PET-OMAD-S (machine-learned potential) gives neutral Mo_Rh in RhMoZrHf (P4mm, no. 99) (relative to the pure elements, supercell of 32 atoms) a formation enthalpy of 2.13 eV.

r2SCAN predicts that Hg_Al in CsCl-type AlPd (site fraction 1/16) has a unit cell dimension a of 3.069 angstrom, a ⟨d⟩ from the doped site to its 8 NNs of 2.788 angstrom and a relative change in volume per atom of 1.669 %.

r2SCAN predicts that the (100) surface plane of SnGeSSe (Pmmn, no. 59) (film thickness 6.0 Å) (remark: doubtful: it includes the strain energy of another functional's geometry) has an E_surf of 0.49 J/m².

PBEsol gives Ni substituting for Au (site 2 of 2) in MoPd12Au3 (P4/mmm) (1 in 6) a DOS near EF (about ±0.4 eV) of 1.185 states/eV per atom, a spin polarization near EF of -8.21 % and a maximum local spin moment of 0.756 μB.

MACE-MPA-0 (machine-learned potential) predicts that Mg_Fe in D019 GaFe₃ (site fraction 1/18) has a ΔE_sub of 0.47 eV.

r2SCAN predicts that the (110) surface plane of SnFe₅ (C2/m, no. 12) (film thickness 14.2 Å) has a workfunction of 3.76 eV.

r2SCAN predicts that the (110) surface of Rh4Pt5 (I4/mmm) (11.6 Å film) has an E_surf of 2.19 J/m².

HSE06 predicts that Br_Te in Ag₂Pd₅Te (I4mm, no. 107) (site fraction 1/4) (remark: doubtful: it includes the strain energy of another functional's geometry) has a ΔE_sub of 2.31 eV.

HISS gives neutral Vac_Se (next to 2 Hf and 1 V) in a sheet of V₂TiHfSe₈ (calculated in a cell of 36 atoms) a maximum local spin moment of 1.775 μB.

r2SCAN+SOC predicts that the (010) surface of Sr2PdAg (P21/m) (9.2 Å film) has a DOS near EF (about ±0.2 eV) of 0.572 states/eV per atom.

vdW-DF3-opt1 predicts that the (112̄0) surface plane of Zn₆NiIrBa₂ (R3̄m, no. 166) (film thickness 13.2 Å) has a workfunction of 3.37 eV.

PET-MAD-S 1.6+D3(BJ) (machine-learned potential) gives Mo₅S₆Se₄ (Cm, no. 8) a formation energy from the elements of -0.94 eV atom⁻¹.

SOGGA11 predicts that neutral Bᵢ in Ga₄Co₂Mn (P4/mmm, no. 123) (relative to the pure elements, supercell of 28 atoms) (remark: doubtful: it includes the strain energy of another functional's geometry) has a formation enthalpy of 1.87 eV.

WC gives CuAu₈ (I4/mmm, no. 139) a DOS near EF (about ±0.4 eV) of 0.280 states/eV per atom.

SevenNet-l3i5 (machine-learned potential) predicts that Sn₂Ti₆O (Fm3̄m, no. 225) (remark: doubtful: the cell is unstable against strain in DFT) has a bulk elastic modulus of 125 GPa.

rVV10 gives BiAlS₂ (C2/m, no. 12) (remark: doubtful) a DOS near EF (about ±0.4 eV) of 0.134 states/eV per atom.